First-principles data

[HSE06] MoVPt2S8 [P2] (remark: doubtful): maximum local spin moment = 1.637 μB
[MS1] NaAc2RuSe6 [Fm-3m] (remark: not the ground state): maximum local spin moment = 1.334 μB
[HSE06] Cr2 Ni1 O6 Sn1 [#146], +1.5% (11-20) biaxial strain: maximum local spin moment = 2.913 μB
[HSE06] Mn3 Mo1 Te8 [#166]: maximum local spin moment = 3.877 μB